Simulation summary

| formula | space group | system | method | remark | result |
|---|---|---|---|---|---|
| the reaction cyclo[C(CCH3)CHCHCHCH]* → cyclo[C(CCH3)CCHCHCH]* + H* on Al/Ni-terminated NiAl(110) | - | - | RPBE//rev-vdW-DF2 | not checked against measurements | reaction energy (each species adsorbed separately) 0.15 eV |
| wurtzite AlN | P6_3mc | Zr_Al, in the q = +1 charge state | HSE06 (partly with r²SCAN force constants) + T-matrix | not checked against measurements; the defect's scattering is probably a little low; a weak resonance can come from the cell's size | resonant phonon-scattering frequency 4.0 THz |
| AlHf | Cmcm | Al_Hf-V_Hf pair | DFT-r2SCAN | not checked against measurements; its lowest form is Al vacancy plus 2 × Al on Hf's site; a lower path may exist | migration volume (along b) 4.9 Å³; Vineyard attempt frequency (along b) 6.7 THz; magnitude of the saddle's imaginary frequency (along b) 3.1 THz |
| amorphous Si3N4 with 4.3 NH2 and 4.3 NH per nm² | - | reaction [C11H19O2]* + Hf(NMe2)4 → NMe2* + [C11H19O2]Hf(NMe2)3 (Hf(NMe2)4 = tetrakis(dimethylamido)hafnium) at a full inhibitor layer of 2,2,6,6-tetramethyl-3,5-heptanedione (enol) (bound by Hthd + NH2* → C11H19O2* + NH3; 1.7 per nm²), 1.16 nm² cell, gas at 10 Pa | transition-state theory on ωB97M-V//r²SCAN+rVV10 | not checked against measurements; from a constrained structure, not a true saddle; its edge-sharing tetrahedra may be unusually reactive; one patch of a glass that a learned potential made; the final products' energy is unknown; the slab has a lower form; with estimated vibrations | log10 of the net rate per site in s⁻¹, ignoring competing reactions (150 °C) -80.4; log10 of the net rate per site in s⁻¹, ignoring competing reactions (250 °C) -66.3; log10 of the net rate per site in s⁻¹, ignoring competing reactions (350 °C) -56.7 |
| *CH3NH2 → *CH2NH2 + *H on TaSi2(10-12) (Si-terminated) | - | - | optB88-vdW//rev-vdW-DF2 | not checked against measurements | reaction energy (each species adsorbed separately) -0.27 eV |
| Al(NMe2)3 adsorbed on hydroxylated anatase TiO2(001), with 4.7 terminal OH per nm² | - | adsorbed as the whole molecule, 0.78 per square nanometre | r²SCAN+rVV10 | not checked against measurements; the real surface's reconstruction is left out; counts from the monomer, though the vapour can be largely dimers; at best metastable, as a reacted form is lower in r2SCAN+rVV10 | adsorption energy (negative if bound) -2.14 eV |
| gas-phase dissociation ZnCpEt → ZnCp + C2H5 | - | - | r²SCAN-D4//ωB97X-D3(BJ) | not checked against measurements | bond dissociation energy at 0 K 2.59 eV |
| bare tungsten(110) | - | reaction Hf(NEtMe)4 → Hf(NEtMe)3* + NEtMe* (Hf(NEtMe)4 = tetrakis(ethylmethylamido)hafnium) at a full inhibitor layer of acetic acid (bound by AcOH → C2H3O2* + ½ H2; 7.4 per nm²), supercell area 1.48 nm², p_gas = 10 Pa | transition-state theory on rev-vdW-DF2//r²SCAN+rVV10 | not checked against measurements; a surface atom is drawn up, over an unknown barrier; from a constrained structure, not a true saddle; the final products' energy is unknown; the inhibitors move aside, over an unknown barrier; with estimated vibrations | log10 of the net rate per site in s⁻¹, ignoring competing reactions (150 °C) -87.8; log10 of the net rate per site in s⁻¹, ignoring competing reactions (250 °C) -72.4; log10 of the net rate per site in s⁻¹, ignoring competing reactions (350 °C) -61.9 |
| gas-phase electron-impact dissociative ionization TiFCl2 + e⁻ → Cl⁺ + TiFCl + 2e⁻ | - | - | r²SCAN-D4//ωB97X-D3(BJ) | not checked against measurements | thermochemical threshold energy at 0 K 17.87 eV |
| ZB AlN containing 25% erbium (cation basis) | - | zero stress, one Al36Er12N48 special quasirandom structure (SQS) | DFT-PBEsol | not checked against measurements | lattice constant a 4.573 Å |
| gas-phase reaction NiHF → Ni + HF | - | - | r²SCAN-D4//PBE0-D3(BJ) | not checked against measurements | activation enthalpy at 298 K (one step) 171.3 kJ/mol |
| bare Ru(0001) | - | O atom (bonded to H and C) of intact adsorbed tBuCOOH, coverage 0.99 per nm² | RPBE ΔSCF on r²SCAN+rVV10 geometries | not checked against measurements | core-level O 1s binding-energy shift (relative to O bonded to H and C in gaseous tBuCOOH, after adding the adsorbate-free surface's work function) -1.74 eV |
| Si(100)-(2×1), with one F on each dimer atom | - | etch step (*Si)CF3 + HF(g) → *SiF + CHF3(g) (HF breaking the last C-Si back bond; once the site has reacted with 2 F2; C in place of the reacting Si atom), 1.18 nm² cell | HSE06-D3(BJ)//r²SCAN+rVV10 | not checked against measurements; may include the relief of strain in an etched pit | reaction energy (from the separated reactants to the separated products) -1.51 eV; reaction energy (from the separated reactants to the adsorbed products, before desorption) -1.73 eV; desorption energy of the gaseous product 0.22 eV |
| GaInO4Zn | P2/m | vanadium on the Ga site, cation-ordered structure, total magnetic moment 1 μB for q = +1 and 2 μB for q = 0 | DD-r²SCAN | such values missed their lab check | relaxation energy (charge +1, from the geometry of charge 0) 1.31 eV; Huang Rhys factor (charge +1, from the geometry of charge 0) 34; effective phonon energy (charge +1, along the +1/0 configuration coordinate) 34 meV; relaxation energy (charge 0, from the geometry of charge +1) 1.36 eV; Huang Rhys factor (charge 0, from the geometry of charge +1) 38; effective phonon energy (charge 0, along the +1/0 configuration coordinate) 32 meV |
| wurtzite GaN co-doped with Li (4.17% of cation sites) and Hf (8.33% of cation sites) | - | zero stress, one Ga42Hf4Li2N48 special quasirandom structure (SQS) | DFT (LDA) | not checked against measurements | electromechanical coupling kt² 3.1 % |
| amorphous 3:2:1 indium-gallium-zinc oxide | - | In atom (bonded to 5 O and 1 H; to 6 O without the defect; 2.27 Å from the defect) at an O vacancy holding one H (charge +1; as H on metal; the missing O was bonded to 3 In and 1 Ga; nearest metals Ga at 2.1 Å, In at 2.2 Å, In at 2.3 Å, In at 2.6 Å and Zn at 3.6 Å) | LAK on r²SCAN geometries | such values missed their lab check, which had only other elements; a learned potential made the glass | quadrupole coupling C_Q of ¹¹⁵In 214 MHz |
| amorphous In-Ga-Zn oxide (In:Ga:Zn = 2:2:1) | - | In atom (bonded to 6 O; to 5 O without the defect; 2.86 Å from the defect) at interstitial H (charge -1; as a hydroxyl; nearest metals Ga at 2.7 Å, In at 2.7 Å, In at 2.8 Å, In at 2.9 Å and In at 3.1 Å) | HSE06 on r²SCAN geometries | such values missed their lab check, which had only other elements; a learned potential made the glass; metals trap two of the electrons, and in HSE06 such forms are almost never as stable as charge +1 | quadrupole coupling C_Q of ¹¹⁵In -217 MHz |
| bare molybdenum(110) | - | reaction GaMe3 → GaMe2* + Me* (GaMe3 = trimethylgallium) at a full inhibitor layer of (dimethylamino)trimethylsilane (bound by SiMe3(NMe2) → SiC5H14N* + ½ H2; 2.0 per nm²), less one molecule per cell,, supercell area of 1.54 nm² | rev-vdW-DF2//r²SCAN+rVV10 | not checked against measurements; from a constrained structure, not a true saddle; the true top may be higher | transition-state energy (relative to the separated reactants) -1.39 eV; activation barrier (from the adsorbed state) 0.27 eV |
| gas-phase reaction B(NMe2)(OiPr)2 → B(OiPr)2 + NMe2 | - | - | a collision-limit estimate on ωB97M(2)//PBE0-D3(BJ) | not checked against measurements | log10 of an upper bound on the high-pressure rate constant in s⁻¹ (200 °C) -32.0; log10 of an upper bound on the high-pressure rate constant in s⁻¹ (300 °C) -22.8; log10 of an upper bound on the high-pressure rate constant in s⁻¹ (400 °C) -16.4 |
| amorphous 10:1:1 indium-gallium-zinc oxide | - | O atom (bonded to 4 In; 3.70 Å from the defect) at interstitial H (charge -1; as a hydroxyl; nearest metals In at 2.4 Å, In at 2.5 Å, In at 2.5 Å, In at 2.6 Å and In at 3.1 Å) | LAK on r²SCAN geometries | such values missed their lab check; a learned potential made the glass; it may ionize in a larger cell; metals trap two of the electrons, and in HSE06 such forms are almost never as stable as charge +1; includes a lasting rearrangement of the glass | quadrupole coupling C_Q of ¹⁷O 2.03 MHz |
| step in which adsorbed MoO2Br2 and adsorbed SiCl3 react to give adsorbed MoO2Br and adsorbed SiBrCl3 on Si-terminated Mo3Si(110) | - | - | optB88-vdW//rev-vdW-DF2 | this method puts whole depositions too far uphill; an adsorbed state has a lower form, perhaps behind a barrier | reaction energy (each species adsorbed separately) 1.38 eV |
| wurtzite ZnO | P63mc | vacancy of Zn next to interstitial H, charge 0, spin 1/2, about C1 symmetry, nucleus: Zn with 4 O at 1.93 to 2.01 Å, 2.01 Å from the atom with the most spin | r²SCAN on HSE06 geometries | - | quadrupole coupling eQVzz/h of ⁶⁷Zn 10.9 MHz; net spin on the atom (in its Voronoi cell) 0.015 electrons |
| one Mg atom inserted into a silicon-rich a-SiN:H network containing 13% hydrogen | - | averaged over the lowest-energy site in each cell | DD-PBE0 on r²SCAN geometries | not checked against measurements; the glass is a bond-switching model | transition level above valence band (+2/0) 1.67 eV |
| the transition state of the gas-phase ligand exchange Rh(cod)Cp + AlH3 → RhH(cod) + AlH2Cp | - | singlet path, step 1 of 2; cod: 1,5-cyclooctadiene | ωB97X-D3(BJ) | - | Rh-C distance (bond that the reaction breaks) 2.19 Å; Rh-C Mayer bond order (bond that the reaction breaks) 1.50; Al-H distance (bond that the reaction breaks) 1.60 Å; Al-H Mayer bond order (bond that the reaction breaks) 0.77; Rh-H distance (bond that the reaction forms) 2.30 Å; Rh-H Mayer bond order (bond that the reaction forms) 0.17 |
| individual Cd atom on a free-standing 1H-WSe2 membrane with a single-atom W vacancy | - | adsorbed from above | r²SCAN+rVV10 | this method missed its lab check | height above the sheet's mid-plane 0.00 Å |
| pristine NiSi(010) in the Pnma setting with b as the smallest lattice parameter | - | surface Ni atom (bonded to 4 Si, and to S of the adsorbate; 0.2 Å above the adsorbate-free surface's top heavy atom) beside intact adsorbed MeSH, surface coverage 0.89 nm⁻² | r²SCAN on r²SCAN+rVV10 geometries | the thin slab distorts; the surface is metastable, as it has a lower form; at best metastable, as a reacted form is lower | Bader charge of Ni (ground state) -0.35 e; Bader charge of Ni (with the core hole, counting its charge) 0.01 e |
| bcc Ta | - | Mg_Ta | DFT-PBEsol | this method missed its lab check | change in formation energy at a hydrostatic volume change of -1.5% 26 meV; change in formation energy at a hydrostatic volume change of +1.5% -34 meV; change in formation energy at -2% biaxial strain in the (110) plane 10 meV; change in formation energy at +2% biaxial strain in the (110) plane -59 meV; change in formation energy at -1% strain under uniaxial stress along [100] 2 meV; change in formation energy at +1% strain under uniaxial stress along [100] -8 meV |
| the aqueous cleavage of the Si-O bond of Si(OH)2-O in the ring Si(OH)2O(SiH2O)4 (a cluster model of SiO2) by OH⁻ | - | 3 further explicit waters, etchant at 1 mol/L, associative path | ωB97M-V/C-PCM//B3LYP-D4 | this method missed its lab check; the change with temperature is unreliable | log10 of the Eyring rate per bond in s⁻¹ (80 °C, 1 mol/L of etchant) 4.2 |
| rupture of the Si–N linkage of Si(NHSiH3)2F–NHSiH3 (a molecular model of silicon nitride) by HF and H3O⁺ acting together in water | - | microsolvated by 3 additional H2O, c(preassociated etchant) = 1 mol/L, associative path | ωB97M-V/SMD//B3LYP-D4 | this method missed its lab check | Gibbs energy of the reactant complex relative to the separated reactants (25 °C) 20.8 kJ/mol; Gibbs energy of the first transition state relative to the separated reactants (Si-F forms, 25 °C) 30.4 kJ/mol; Gibbs energy of the first intermediate relative to the separated reactants (adduct, 25 °C) -11.8 kJ/mol; Gibbs energy of the second intermediate relative to the separated reactants (adduct, 25 °C) -13.2 kJ/mol; Gibbs energy of the second transition state relative to the separated reactants (H transfer, 25 °C) -11.5 kJ/mol; Gibbs energy of the third intermediate relative to the separated reactants (adduct, 25 °C) -26.2 kJ/mol |
| amorphous In-Zn oxide (In:Zn = 1:5) | - | Zn atom (bonded to 5 O at 1.99 to 2.36 Å), defect-free, quenched sample 1 | HSE06 on r²SCAN geometries | such values missed their lab check; a learned potential made the glass | quadrupole coupling C_Q of ⁶⁷Zn 26.1 MHz |
| gas-phase ion-pair formation e⁻ + HfCl2(OtBu) → HfCl2⁻ + OtBu⁺ (rearranged) + e⁻ | - | - | r²SCAN-D4//ωB97X-D3(BJ) | not checked against measurements | thermochemical threshold energy at 0 K 10.16 eV |
| gas-phase dissociative ionization e⁻ + In(CH2Ph)Cl2 → InCl2⁺ + CH2Ph + 2 e⁻ | - | - | r²SCAN-D4//ωB97X-D3(BJ) | not checked against measurements | thermochemical threshold energy at 0 K 10.11 eV |